| compound | space group | functional | ΔE_f [eV atom⁻¹] |
|---|---|---|---|
| ordered W₀.₅Mo₀.₅ | Fd3̄m | r2SCAN | 0.00 |